First-principles data

At the BEEF-vdW on rescaled rev-vdW-DF2 geometries level, a single N-for-Mo substitution 2.3 Å deep in the Mo/Si-terminated (110) slab of tetragonal MoSi2 (optimized geometry has N off its nominal site) (remark: the same calculation in rev-vdW-DF2 missed its lab check on pure metals; metastable, as the impurity lies over 1 eV lower away from the site) shows an energy change on replacing one molybdenum atom with nitrogen drawn from gaseous NH3 less 3/2 H2, the removed atom going to solid molybdenum of 5.18 eV and a segregation energy E_seg with respect to the same type of site at a depth of 4.6 Å (negative if this site is favoured) of -0.12 eV.
According to RPBE on rescaled rev-vdW-DF2 geometries, one Sn atom in Mo(111) (substitutional site, top surface layer) (remark: the same calculation in rev-vdW-DF2 missed its lab check on pure metals) has a Sn-for-Mo substitution energy vs. α-Sn(s) and Mo(s) of -1.66 eV and a segregation energy E_seg with respect to the same type of site at a depth of 5.2 Å (negative if this site is favoured) of -2.85 eV.
According to rev-vdW-DF2, Ni substituting for one Al atom at a depth of 5.4 Å in Al-terminated Al3Ti(110) (remark: this method missed its lab check on pure metals) has an E_sub (Ni replacing Al, vs. solid Al and FM solid Ni) of 0.46 eV.
At the PBEsol on r2SCAN geometries level, Ru on Ta's site in amorphous Ni50Ta50 (mean over sites) (remark: not checked against measurements; a learned potential made the glass; only 2 sites gave a value) shows a substitution energy with bulk Ru and bulk Ta as reference states of -0.50 eV.
At the r2SCAN+rVV10 on rescaled rev-vdW-DF2 geometries level, W substituting for one Si atom at a depth of 1.5 Å in Si-terminated CoSi2(111) (remark: the same calculation in rev-vdW-DF2 missed its lab check on pure metals; the thin clean slab is slightly more stable with its upper planes slid) shows a formation energy of substitutional W on the Si site (referenced to the elemental solids) of 1.11 eV and a segregation energy E_seg with respect to the same type of site at a depth of 6.1 Å (negative if this site is favoured) of 0.14 eV.
At the RPBE on rescaled rev-vdW-DF2 geometries level, Ti in place of one Si atom 5.0 Å below the Ni/Si-terminated NiSi(010) surface (axes b < a < c) (remark: the same calculation in rev-vdW-DF2 missed its lab check on pure metals) shows a formation energy of substitutional Ti on the Si site (referenced to the elemental solids) of 0.73 eV.
At the rev-vdW-DF2 level, one Mg atom filling a monovacancy 2.1 Å beneath the Cu(111) surface (remark: this method missed its lab check on pure metals) shows a formation energy of substitutional Mg on the Cu site (referenced to the elemental solids) of -0.14 eV and a segregation energy E_seg with respect to the same type of site at a depth of 4.1 Å (negative if this site is favoured) of -0.05 eV.
According to rev-vdW-DF2, Si in place of one Ru atom 2.3 Å below the Ru(10-11) surface (remark: this method missed its lab check on pure metals) has a formation energy of substitutional Si on the Ru site (referenced to the elemental solids) of -0.30 eV and a segregation energy E_seg with respect to the same type of site at a depth of 4.4 Å (negative if this site is favoured) of 0.05 eV.
At the rev-vdW-DF2 level, Ti in place of one Si atom 4.6 Å below the Si/Ti-terminated C54-TiSi2(131) surface (cell edges a₀ < b₀ < c₀) (remark: this method missed its lab check on pure metals) shows a formation energy of substitutional Ti on the Si site (referenced to the elemental solids) of 0.81 eV.
According to rev-vdW-DF2, Al-terminated γ-TiAl(110) with one Ti atom replaced by Cl at a depth of 4.2 Å (indices in the basis of the four-atom cell's lattice vectors) (remark: this method missed its lab check on pure metals) has a substitution energy of Cl for Ti (Cl referenced to gas-phase HCl minus ½ H2, Ti to solid Ti) of 1.98 eV.
At the BEEF-vdW on rescaled rev-vdW-DF2 geometries level, Ru in place of one Si atom in the top plane of the Si-terminated ZrSi2(021) surface (axes c < a < b) (remark: the same calculation in rev-vdW-DF2 missed its lab check on pure metals) shows a formation energy of substitutional Ru on the Si site (referenced to the elemental solids) of 1.38 eV and a segregation energy E_seg with respect to the same type of site at a depth of 5.6 Å (negative if this site is favoured) of -0.27 eV.
At the PBEsol on r2SCAN geometries level, Ag substituting for Ti in amorphous Ti42C17N41 (site average) (remark: not checked against measurements; a learned potential made the glass) shows a substitution energy with bulk Ag and bulk Ti as reference states of 4.91 eV.
At the BEEF-vdW on rescaled rev-vdW-DF2 geometries level, stepped Ir(211) with one Ir atom at a depth of 0.7 Å replaced by B (optimized geometry has B off its nominal site) (remark: the same calculation in rev-vdW-DF2 missed its lab check on pure metals) shows an energy change on replacing one iridium atom with boron drawn from gaseous BH3 less 3/2 H2, the removed atom going to solid iridium of -0.29 eV and a segregation energy E_seg with respect to the same type of site at a depth of 4.6 Å (negative if this site is favoured) of -1.01 eV.
At the r2SCAN+rVV10 on rescaled rev-vdW-DF2 geometries level, a single Br-for-Si substitution 4.4 Å under the mixed Co–Si termination of CoSi(100) (remark: the same calculation in rev-vdW-DF2 missed its lab check on pure metals; the slab may have a lower magnetic state; the clean slab may be magnetic) shows a substitution energy of Br for Si (Br referenced to gas-phase HBr minus ½ H2, Si to solid Si) of 5.87 eV.
At the r2SCAN+rVV10 on rescaled rev-vdW-DF2 geometries level, As in place of one N atom 0.8 Å below the N-terminated ε-TaN(10-11) surface (optimized geometry has As off its nominal site) (remark: the same calculation in rev-vdW-DF2 missed its lab check on pure metals) shows a substitution energy (As taken from gaseous AsH3 minus 3/2 H2, N returned to gaseous NH3 minus 3/2 H2) of 0.11 eV and a segregation energy E_seg with respect to the same type of site at a depth of 4.8 Å (negative if this site is favoured) of -4.72 eV.
At the BEEF-vdW on rescaled rev-vdW-DF2 geometries level, the CoAl(110) slab with one Ag atom substituted at the Al site 2.1 Å below its Al/Co-terminated surface (remark: the same calculation in rev-vdW-DF2 missed its lab check on pure metals) shows a formation energy of substitutional Ag on the Al site (referenced to the elemental solids) of 3.12 eV and a segregation energy E_seg with respect to the same type of site at a depth of 4.1 Å (negative if this site is favoured) of 0.08 eV.